MoAlB MAB phase, (001) surface, slab thickness = 7.7 Å; WC; near-Fermi-level density of states (DOS, window half-width ≈ 0.2 eV) 0.508 states/eV per atom
wurtzite gallium nitride (P6_3mc), (10-10) surface, slab thickness = 5.5 Å; PBE; surface formation energy 1.50 J/m²
Ti2CN (P4/mmm), B substituting for C, 1 in 8; PET-MAD-S 1.6 (machine-learned potential); substitutional energy 0.96 eV
Ga3Al2P5 (R3m), (11-20) surface, 7.8 Å film; PBE; surface formation energy 0.80 J/m²
orthorhombic Cs6Cl5Br (Cmmm), point defect V_Cl⁰ (site 2 of 3), calculated in a cell of 24 atoms; WC (remark: doubtful); net spin magnetization integrated over the cell 0.001 Bohr magnetons; maximum site-projected spin moment 0.000 Bohr magnetons
rhombohedral CdPbSSe (R3m), (11-20) surface, slab thickness = 4.1 Å; PET-OMAD-S (machine-learned potential); surface formation energy 0.23 J/m²
orthorhombic Ga3AsBi2 (Imm2), (010) surface, slab thickness = 6.5 Å; PET-MAD-S 1.6 (machine-learned potential); surface formation energy 0.40 J/m²
black arsenic, free-standing 2D crystal, 3L; r2SCAN+D3(BJ); EA 4.12 eV
rhombohedral ordered Sn0.5Ge0.25Si0.25 (R3m), (11-20) surface, H-capped slab of thickness 6.4 Å; PW91; EA 3.70 eV
monoclinic As2Se3 (arsenic triselenide) (C2/m), free-standing 2D crystal, 2L; LDA; EA 4.48 eV
trigonal ordered In0.5Al0.5N (P3m1), (11-20) surface, slab thickness = 5.0 Å; PBEsol; EA 4.53 eV
B2 TiZn, (110) surface, slab thickness = 8.8 Å; PBE; computed E_gap 0.00 eV
delta-titanium nitride, (110) surface, slab thickness = 8.9 Å; PBEsol; electron work function 3.14 eV [expt.: TiN (Fm-3m): work function 3.75 eV]
H-phase Ti2CS, (11-20) surface, slab thickness = 4.7 Å; r2SCAN; surface formation energy 2.32 J/m²
trigonal MoSi3C4 (P3m1), point defect V_C⁰ (site 3 of 4), calculated in a cell of 32 atoms; r2SCAN; near-Fermi-level density of states (DOS, window half-width ≈ 0.4 eV) 0.251 states/eV per atom
trigonal Hf2ZrSe3Te3 (P3m1); r2SCAN+rVV10; near-Fermi-level density of states (DOS, window half-width ≈ 0.4 eV) 0.175 states/eV per atom